Calculations on orthorhombic calcium bismuth tantalate with DFT (r2SCAN) yield a density of 8.55 g/cm³, an energy above competing phases of -25 meV/atom and a cohesive energy of 6.04 eV/atom. With r2SCAN+rVV10, we obtain for ordered Hg0.5Cd0.5Se in I-42d a density of 6.82 g/cm³, an energy above competing phases of 17 meV/atom and a cohesive energy of 2.34 eV/atom. With DFT (PBEsol), we obtain for Hf3C2O in C2/m a density of 13.19 g/cm³, an energy above competing phases of 22 meV/atom and a states at Fermi level of 0.25 per eV per atom. Calculations on BaNiF6 in R-3m with r2SCAN+U yield a density of 4.78 g/cm³ and an energy above competing phases of -99 meV/atom. With r2SCAN+rVV10, we obtain for Zn2Na2S3 in P2_1/c a density of 3.09 g/cm³, an energy above competing phases of 61 meV/atom and a cohesive energy of 3.19 eV/atom. Calculations on Li2NaAsO4 in Pmn2_1 with r2SCAN+rVV10 yield a density of 3.25 g/cm³, an energy above competing phases of -12 meV/atom and a cohesive energy of 4.39 eV/atom. Calculations on Mn2LiF7 in C2/c with r2SCAN+U yield a density of 3.63 g/cm³ and an energy above competing phases of 13 meV/atom. Calculations on AlCd3Ag4 in P4/mmm with DFT (r2SCAN) yield a density of 9.15 g/cm³, an energy above competing phases of 12 meV/atom, a cohesive energy of 2.34 eV/atom and a states at Fermi level of 0.24 per eV per atom. With DFT (r2SCAN), we obtain for IrZr7O16 in P1 a density of 6.56 g/cm³, an energy above competing phases of 86 meV/atom and a cohesive energy of 7.16 eV/atom. With r2SCANh, we obtain for ZrTi7O16 in Immm a density of 4.45 g/cm³ and an energy above competing phases of 35 meV/atom. With DFT (r2SCAN), we obtain for LuGaB2O6 in R-3 a density of 6.11 g/cm³, an energy above competing phases of 4 meV/atom and a cohesive energy of 6.49 eV/atom. Calculations on CdSc3O in Pm-3m with r2SCAN+rVV10 yield a density of 5.09 g/cm³, an energy above competing phases of -72 meV/atom, a cohesive energy of 4.92 eV/atom and a states at Fermi level of 0.45 per eV per atom. Calculations on orthorhombic Sb2Se3 in Pnma with r2SCAN+rVV10 yield a density of 5.74 g/cm³, an energy above competing phases of -51 meV/atom and a cohesive energy of 3.03 eV/atom. When Sb2Se3 (Pnma) is measured, the density is 5.81 g/cm³ (orthorhombic, 298 K) and the cohesive energy is 2.82 eV per atom (heats of formation). Calculations on Ga2GeO5 in Pnma with DFT (r2SCAN) yield a density of 5.10 g/cm³, an energy above competing phases of 33 meV/atom and a cohesive energy of 4.92 eV/atom. In experiments on Ga2GeO5 (Pnnm), the density is 4.98 g/cm³. Calculations on ordered Ta2.5Nb0.5C2 in C2/m with DFT (PBEsol) yield a density of 13.71 g/cm³, an energy above competing phases of 71 meV/atom and a states at Fermi level of 0.24 per eV per atom. Calculations on Li4Cr3Ti3Nb2O16 in Cm with r2SCAN+U yield a density of 4.36 g/cm³ and an energy above competing phases of 30 meV/atom. Calculations on CaSn4Te5 in I4/mmm with r2SCAN+rVV10 yield a density of 6.00 g/cm³, an energy above competing phases of 10 meV/atom and a cohesive energy of 3.46 eV/atom. With DFT (r2SCAN), we obtain for NbTi3Si3 in Pm-3m a density of 4.24 g/cm³, a cohesive energy of 5.07 eV/atom and a states at Fermi level of 0.716 per eV per atom. Calculations on ZrScN2 in R-3m with r2SCAN+rVV10 yield a density of 5.86 g/cm³, an energy above competing phases of 11 meV/atom, a cohesive energy of 7.12 eV/atom and a states at Fermi level of 0.24 per eV per atom. Calculations on Ni3Cu3Li4Te2O16 in R32 with DFT (r2SCAN) yield a density of 5.18 g/cm³, an energy above competing phases of 20 meV/atom, a cohesive energy of 4.21 eV/atom and a states at Fermi level of 0.23 per eV per atom. With r2SCAN+rVV10, we obtain for SnNiS in P2_13 a density of 6.91 g/cm³, an energy above competing phases of -22 meV/atom, a cohesive energy of 4.28 eV/atom and a states at Fermi level of 0.11 per eV per atom. With r2SCAN+rVV10, we obtain for HfTeSe in P2_1/m a density of 7.45 g/cm³, an energy above competing phases of 10 meV/atom, a cohesive energy of 5.22 eV/atom and a states at Fermi level of 0.02 per eV per atom. Calculations on Ag8Pt in I4/mmm with DFT (r2SCAN) yield a density of 11.51 g/cm³, an energy above competing phases of 9 meV/atom, a cohesive energy of 3.20 eV/atom and a states at Fermi level of 0.25 per eV per atom. Calculations on Y16C7OS8 in P-1 (no spin) with hybrid DFT (HSE06) yield a density of 4.96 g/cm³.